Calculated properties

We ran GGA-PBEsol on tetragonal Al<sub>2</sub>FeMn in I-4m2 and found that its DOS near E<sub>F</sub> (about ±0.4 eV) is 0.755 states/eV per atom, its spin polarization near the Fermi level is -34.97 % and its maximum local spin moment is 2.502 μ_B. When the (110) face of beta-O<sub>2</sub>Pt (15.9 Å film) is calculated with DFT-LDA, the WF is 7.10 eV. When tetragonal ordered In<sub>0.4</sub>Al<sub>0.6</sub>Sb in I-4m2 is calculated with MGGAC, the theoretical smallest direct gap is 1.758 eV. When monoclinic Ga<sub>5</sub>Rh<sub>6</sub>Sc in C2/m is calculated with r²SCAN, the DOS near E<sub>F</sub> (about ±0.4 eV) is 0.355 states/eV per atom. We ran r²SCAN on Hf2Zr2PtCu in Pm and found that its theoretical density is 11.44 g/cm^3, its ⟨d<sub>NN</sub>⟩ is 2.857 Å, its average nearest-neighbor distance around Hf (CN = 13) is 3.095 Å and its average nearest-neighbor distance around Zr (CN = 13) is 3.095 Å. We ran GGA-PBEsol on TiPtS3O in Cm and found that its volume per atom is 17.9 A^3/atom. When a neutral Al-on-Y antisite in hexagonal Al<sub>2</sub>Pt<sub>4</sub>ScY in P-6m2 (32-atom cell) is calculated with GGA-PBEsol, the DOS near E<sub>F</sub> (about ±0.4 eV) is 0.462 states/eV per atom. We ran DFT-LDA on Si on the Ga site (site 5 of 8) in monoclinic As<sub>5</sub>Ga<sub>8</sub>P<sub>2</sub>Sb in Pm (1 in 16) (remark: doubtful: it includes the strain energy of another functional's geometry) and found that its ΔE<sub>sub</sub> is 1.13 eV. We ran HSE on the (110) surface of WRu3CoSi5 in P4mm (6.2 Å film) and found that its DOS near E<sub>F</sub> (about ±0.2 eV) is 0.416 states/eV per atom. When orthorhombic IrSbTe in Pca2<sub>1</sub> is calculated with HSE, the volume per atom is 21.9 A^3/atom. We ran SG4 on Nb3V4Sn2 in P-3m1 (remark: doubtful: it includes the strain energy of another functional's geometry) and found that its E<sub>form</sub> is -0.11 eV per atom. We ran r²SCAN on Bi on the Ge site (site 1 of 3) in tetragonal AsCu<sub>4</sub>Ge<sub>3</sub>La<sub>2</sub> in P4mm (1 in 9) and found that its ΔE<sub>sub</sub> is 0.95 eV. We ran HSE on a neutral Mg vacancy (next to 10 Mg and 2 Ni) in hexagonal Mg<sub>14</sub>NiSn in P-6m2 (32-atom cell, from the pure elements) (remark: doubtful: it includes the strain energy of another functional's geometry) and found that its defect formation energy is 0.42 eV. We ran r2SCAN+SOC on Cr on the Mo site (site 4 of 5) in orthorhombic ordered W<sub>0.375</sub>Mo<sub>0.625</sub> in Pmm2 (5% Cr) and found that its DOS near E<sub>F</sub> (about ±0.4 eV) is 0.529 states/eV per atom. We ran HISS on a sheet of VSnS4 in C2/m (2 layers) and found that its ionisation energy is 7.01 eV. When a neutral Y vacancy in YZrMo4 in F-43m (24-atom cell, from the pure elements) is calculated with SevenNet-l3i5 (machine-learned potential), the defect formation energy is 3.44 eV. We ran optB86b-vdW on Bi on the In site in antiperovskite InNTi<sub>3</sub> (1 in 8) (remark: doubtful: it includes the strain energy of another functional's geometry) and found that its ΔE<sub>sub</sub> is 1.35 eV. When tetragonal InPd<sub>2</sub>SnSr in P4/nmm is calculated with GGA-PBEsol, the volume per atom is 22.8 A^3/atom. We ran HSE on Be on the Li site in orthorhombic B<sub>6</sub>CLi in Amm2 (1 in 8) and found that its theoretical largest energy gap near the Fermi level is 1.184 eV and its theoretical ε(lowest unoccupied) − ε(highest occupied) is 0.000 eV. We ran GGA-PBEsol on a neutral Ge vacancy (site 4 of 4) in triclinic Ge<sub>4</sub>Si<sub>5</sub>Sn<sub>3</sub> in P1 (24-atom cell) and found that its DOS near E<sub>F</sub> (about ±0.4 eV) is 0.208 states/eV per atom. When trigonal AgAu<sub>2</sub>SrZn<sub>2</sub> in P-3m1 is calculated with MS-B86bl, the theoretical bandgap is 0.00 eV. When the (100) face of orthorhombic Pd<sub>2</sub>W in Immm (5.5 Å film) is calculated with r2SCAN+SOC (remark: doubtful: it includes the strain energy of another functional's geometry), the surface energy σ is 2.21 J/m2. When Y7AuO12 in C2/c (far pair) is calculated with HSE, the theoretical largest energy gap near the Fermi level is 1.729 eV, the theoretical ε(lowest unoccupied) − ε(highest occupied) is 1.729 eV, the net magnetic moment of the simulation cell (spin only) is 4 μ_B and the maximum local spin moment is 0.917 μ_B. When the (100) face of tetragonal CuGdOSe in P4/nmm (7.8 Å film) is calculated with HISS (remark: doubtful: it includes the strain energy of another functional's geometry), the surface energy σ is 0.98 J/m2.